DFT results

r2SCAN meta-GGA gives MnGaAl(100) (P42/mmc) (terminated by a half layer of GaAl, with Mn2GaAl beneath) a vacuum work function of 4.50 eV. r2SCAN meta-GGA gives a boron–titanium defect pair (B(Si)–Ti(Hf)) in HfSiO4 (I41/amd) an ε(0/-) − E_v of 0.42 eV, an ε(-/2-) − E_v of 3.89 eV and an ε(2-/3-) − E_v of 5.69 eV. r2SCAN meta-GGA gives Ba2CaWN4(001) (Fddd) (Ba-terminated, with Ca beneath) a displacement of surface barium atoms away from the middle of the slab of -0.48 Å. r2SCAN+rVV10 gives Ta2PtSe7(20-1) (C2/m) (terminated by Se (out of TaSe), with a half layer of Se, Ta, Se, a half layer of Se, Pt, Se, Se, Ta (out of TaSe) and Se beneath) an azimuthally averaged tensile surface stress of 0.4 N/m. r2SCAN meta-GGA gives Na2H4Te2O7(010) (P-1) (H-terminated, with H, O, HO and H beneath) a specific surface energy of 0.30 J/m2. HSE06 hybrid DFT predicts that a hafnium–sulfur defect pair (Hf(Si)–S(O)) in low quartz (SiO2) (remark: Hf_Si–S_O(+3) may not be converged; the host may rearrange around Hf_Si–S_O(+2)) has an ε(3+/2+) − E_v of 0.82 eV and an E_c − ε(3+/2+) of 6.96 eV. r2SCAN+rVV10 gives the (100) surface of C14H20CuN4O12Zn (P-1) (ending in O over H and HO) a displacement of surface oxygen atoms away from the middle of the slab of -0.31 Å. r2SCAN+U predicts that β-BaV2(P2O7)2(01-1) (terminated by O (out of VO), with V (out of VO) and O beneath) has a specific surface energy of 0.76 J/m2.